DFT results

When a (110) thin film of PbAg (thickness ≈ 13 Å, Au substituted for the outermost Ag) is calculated with BLYP, the average DOS within approximately ±0.2 eV of the Fermi level is 0.460 states/eV per atom.
We ran DFT (PBEsol) on a (101)-oriented C16 FeZr<sub>2</sub> surface (slab thickness = 6.3 Å) and found that its surface energy per unit area is 2.03 J m⁻².
We ran DFT (PBE) on MgCaC<sub>4</sub> (space group Cm, no. 8) and found that its formation energy is 0.17 eV/atom.
When V3Ta2NbC6 (space group P-6) is calculated with PET-OMAD-S (machine-learned potential), the bulk modulus is 258 GPa.
When neutral Nb<sub>V</sub> in TiVNb<sub>2</sub>N<sub>4</sub> (space group P-3m1, no. 164) (32-site supercell, all Δμ = 0 relative to the elemental phases) is calculated with revPBE (remark: doubtful: it includes the strain energy of another functional's geometry), the E<sub>form</sub> is 0.51 eV.
We ran SCAN on neutral Ni<sub>Se</sub> in NiAs-type NiSe (supercell of 32 atoms, under nickel-rich conditions) (remark: doubtful: it includes the strain energy of another functional's geometry) and found that its E<sub>form</sub> is 1.13 eV.
We ran PET-OMat-S (machine-learned potential) on neutral V<sub>In</sub> (site 3 of 3) in ordered In<sub>1.5</sub>Ga<sub>0.5</sub>O<sub>3</sub> (space group R3, no. 146) (40-site supercell, all Δμ = 0 relative to the elemental phases) and found that its E<sub>form</sub> is 8.10 eV.
When ZrCs<sub>2</sub>PAs (space group Immm, no. 71) is calculated with PET-OMat-S (machine-learned potential) (remark: doubtful: it relaxed to a cell whose proportions differ from the given one's by over 8%), the mean atomic volume is 37.0 Å³ per atom.
We ran DFT (PBEsol) on ordered NiGe<sub>0.5</sub>Si<sub>0.5</sub> (space group P2<sub>1</sub>/m, no. 11) (remark: doubtful: it includes the strain energy of another functional's geometry) and found that its formation energy is -0.45 eV/atom.
When neutral V<sub>In</sub> in InZr<sub>2</sub>C MAX phase (32-site supercell, all Δμ = 0 relative to the elemental phases) is calculated with r2SCAN meta-GGA, the E<sub>form</sub> is 2.80 eV.
When neutral V<sub>S</sub> (next to 3 W) in ordered W<sub>0.5</sub>Mo<sub>0.5</sub>S<sub>2</sub> (space group P-6m2, no. 187) (24-site supercell, all Δμ = 0 relative to the elemental phases) is calculated with PET-OMAD-S+D3(BJ) (machine-learned potential), the E<sub>form</sub> is 3.71 eV.
We ran DFT (PBE) on Zr<sub>3</sub>SnO<sub>4</sub>F<sub>6</sub> (space group Fm-3m, no. 225) and found that its electron effective mass is 1.04 m0.